| Compound | System | Method | Remark | Result |
|---|---|---|---|---|
| gaseous AsH2I | name: iodoarsine | B2GP-PLYP-D3(BJ)//ωB97X-D3(BJ) | not checked against measurements | EA_ad 1.26 eV |
| gaseous SiF2BrI | name: bromodifluoroiodosilane | B2GP-PLYP-D3(BJ)//ωB97X-D3(BJ) | not checked against measurements | EA_ad 1.10 eV; vertical detachment energy of the anion 2.73 eV |
| gaseous ZnMe(OH) | name: hydroxo(methyl)zinc | B2GP-PLYP-D3(BJ)//ωB97X-D3(BJ) | not checked against measurements; more diffuse functions might bind the anion more; the ion is at best metastable | EA_ad -0.22 eV; vertical detachment energy of the anion 0.08 eV |
| gaseous TeF2 | name: tellurium difluoride | ωB97M-V//ωB97X-D3(BJ) | - | EA_ad 2.27 eV |
| gaseous CH3Cl | name: chloromethane | CCSD(T)//ωB97X-D3(BJ) | not checked against measurements | adiabatic EA with the anion optimized to a complex of weakly interacting fragments 0.19 eV; vertical detachment energy of the anion (weakly bound fragments) 3.71 eV |
| gaseous benzotriazole | - | r2SCAN-D4//ωB97X-D3(BJ) | this method's mean absolute error is over its lab check's limit; more diffuse functions might bind the anion more; the ion is at best metastable; a dipole-bound anion wouldn't show in this basis | EA_ad 0.10 eV |
| gaseous SiEtCl2 | name: dichloro(ethyl)silicon | r2SCAN-D4//ωB97X-D3(BJ) | this method's mean absolute error is over its lab check's limit | EA_ad 1.97 eV |
| gaseous LaO | name: lanthanum monoxide | B2GP-PLYP-D3(BJ)//ωB97X-D3(BJ) | not checked against measurements; the ion may have a lower form | EA_ad 0.94 eV; vertical detachment energy of the anion 1.00 eV |
| gaseous MoMeCl5 | name: pentachloro(methyl)molybdenum | ωB97M-V//ωB97X-D3(BJ) | not checked against measurements; far from the other functionals | EA_ad 4.50 eV; vertical detachment energy of the anion 4.64 eV |
| gaseous ZrCl2Br | name: bromodichlorozirconium | CCSD(T)//ωB97X-D3(BJ) | not checked against measurements; a ground state's spin is unsure | EA_ad 1.43 eV; vertical detachment energy of the anion 1.53 eV |
| gaseous IrMeCl | name: chloro(methyl)iridium | r2SCAN-D4//ωB97X-D3(BJ) | not checked against measurements; includes a large, rough spin-orbit shift; a ground state's spin is unsure | adiabatic electron affinity (AEA) for forming the rearranged anion 2.49 eV |
| gaseous NbMe | name: methylniobium | ωB97M-V//ωB97X-D3(BJ) | not checked against measurements; a ground state's spin is unsure | EA_ad 0.67 eV; vertical detachment energy of the anion 0.67 eV |
| gaseous SiH2Br2 | name: dibromosilane | B2GP-PLYP-D3(BJ)//ωB97X-D3(BJ) | not checked against measurements | EA_ad 0.65 eV; vertical detachment energy of the anion 2.57 eV |
| gaseous SbMe(iPr) | name: isopropyl(methyl)antimony | ωB97M-V//ωB97X-D3(BJ) | not checked against measurements | EA_ad 0.96 eV |
| gaseous GaCl2(thf) | name: dichloro(tetrahydrofuran)gallium | ωB97M-V//ωB97X-D3(BJ) | not checked against measurements | adiabatic EA with the anion optimized to a complex of weakly interacting fragments 2.63 eV |
| gaseous PCl(SH) | name: chloro(sulfanyl)phosphorus | ωB97M-V//ωB97X-D3(BJ) | not checked against measurements | EA_ad 1.76 eV |